Simulation summary

At the r²SCAN shifted to the HSE06 gap level, Ta2Zn2O7 (C2/m) shows a static refractive index n(0) of 1.93, a clamped-ion dielectric permittivity ε(∞) of 3.72, a refractive index n (λ = 589 nm) of 1.96, a static electronic birefringence of 0.084, a 589 nm birefringence of 0.089 and an Abbe's number of 38.